DFT results

α-TiNI in Pmmn, #59, freestanding sheet, number of layers: 3 by LDA (remark: doubtful: the k-mesh, or the interpolation on it, may be too coarse) => work function φ 5.60 eV
Ti3V2Ge3 in P63/mcm, #193, tungsten on the vanadium site, 1/8 substitution by LAK => density of states N(E) averaged over approximately EF ± 0.4 eV 0.652 states/eV per atom
In4YGaAl6N12 in P1, #1 by PBEsol => average volume per atom 12.6 Å³ per atom
Li2O in Fm-3m, (111) surface, 5.3 Å film by r2SCAN => VBM depth below vacuum 4.08 eV
Pd in Fm-3m, (311) surface, 10.5 Å film by PBEsol => density of states N(E) averaged over approximately EF ± 0.2 eV 2.127 states/eV per atom
Sn2Si3GeN8 in Pm, #6, neutral missing nitrogen atom (site 3 of 8), 28 atoms/cell by r2SCAN (remark: doubtful) => cell spin magnetic moment 0.500 μB, largest single-site spin moment (m_max) 0.058 μB
6H-CdI2 in P-3m1, #164, freestanding sheet, number of layers: 4 by PBEsol => theoretical band gap Eg 2.11 eV [experiment: bulk CdI2 (phase not stated): band gap 3.5 eV]
CrAsBr in P3m1, #156, freestanding sheet, number of layers: 4 by LDA (remark: doubtful) => work function φ 5.24 eV
Nb2CN in P-3m1, #164, neutral native nitrogen interstitial, 36 atoms/cell by r2SCAN => density of states N(E) averaged over approximately EF ± 0.4 eV 0.363 states/eV per atom
GaN, (110) film, about 11 Å thick, with Al for the outermost Ga by PBE+D4 => theoretical band gap Eg 1.66 eV
zinc-blende AlSb (110), 4.4-Å-thick slab by LDA => theoretical band gap Eg 1.43 eV [experiment: bulk AlSb (F-43m): band gap 1.6 eV (300 K)]
CuRh2Se4 in I41/amd, #141, neutral missing selenium atom, 28 atoms/cell by r2SCAN => density of states N(E) averaged over approximately EF ± 0.4 eV 0.414 states/eV per atom
CuMnAs (100) in P4/nmm, #129, 3.5-Å-thick slab by MACE-MPA-0 (machine-learned potential) (remark: not the ground state) => surface energy per unit area 0.85 J m⁻²
Ta5NbN6 in Pm, #6, neutral carbon interstitial, vs. pure elements, 24 atoms/cell by PBEsol => ΔEf 3.08 eV
GeSc2Se2Te2 (100) in Imm2, #44, 8.4-Å-thick slab by PBEsol => theoretical band gap Eg 0.40 eV
C49 TiSi2 in Cmcm, W substituting for Ti, 25% W by PW91 => density of states N(E) averaged over approximately EF ± 0.4 eV 0.398 states/eV per atom